First-principles data

Crystal	Symmetry	Theory	Result	experimental value
CaCoRu2B2	Cmmm	r2SCAN + spin-orbit coupling	MCA constant 0.26 MJ/m³; magnetic anisotropy energy (MAE) 0.12 meV per magnetic atom	-
YCoPdGe2	I-4m2	r2SCAN + spin-orbit coupling	MCA constant 0.11 MJ/m³; magnetic anisotropy energy (MAE) 0.060 meV per magnetic atom	-
Mn2CoSn	Imm2	r2SCAN + spin-orbit coupling	MCA constant 0.73 MJ/m³; magnetic anisotropy energy (MAE) 0.092 meV per magnetic atom	-
VRh2Au2	I4/mmm	r2SCAN + spin-orbit coupling	MCA constant 0.046 MJ/m³; magnetic anisotropy energy (MAE) 0.022 meV per magnetic atom	-
La3Ga2CrO9	P-3m1	r2SCAN + spin-orbit coupling	MCA constant 0.0023 MJ/m³; magnetic anisotropy energy (MAE) 0.0025 meV per magnetic atom	-
ordered TiMnFeGe0.5Si0.5	P-4m2	r2SCAN + spin-orbit coupling	MCA constant -0.027 MJ/m³; magnetic anisotropy energy (MAE) -0.0045 meV per magnetic atom	-
CoNi	Pmmn	r2SCAN + spin-orbit coupling	MCA constant 0.087 MJ/m³; magnetic anisotropy energy (MAE) 0.0057 meV per magnetic atom	Co0.5Ni0.5 (alloy, Fm-3m): magnetic anisotropy constant -0.0108 MJ/m³ (293 K, K1; composition in %)
Sc8CoPt2	C2/m	r2SCAN + spin-orbit coupling	MCA constant 0.16 MJ/m³; magnetic anisotropy energy (MAE) 0.22 meV per magnetic atom	-
TlCrSnCl6	P312	r2SCAN + spin-orbit coupling	MCA constant 0.0029 MJ/m³; magnetic anisotropy energy (MAE) 0.0047 meV per magnetic atom	-
SrWMnP2	I-4m2	r2SCAN + spin-orbit coupling	MCA constant 3.18 MJ/m³; magnetic anisotropy energy (MAE) 1.9 meV per magnetic atom; magnetocrystalline anisotropy field μ₀H_A 21 T; hardness parameter κ 5.36; theoretical limit of the magnetic energy product (BH)_max 28 kJ/m³	-
Sc4Mg3Co	P4/mmm	r2SCAN + spin-orbit coupling	MCA constant -0.027 MJ/m³; magnetic anisotropy energy (MAE) -0.029 meV per magnetic atom	-
CrCoRuGa	F-43m	r2SCAN + spin-orbit coupling	MCA constant -0.59 MJ/m³; magnetic anisotropy energy (MAE) -0.092 meV per magnetic atom	-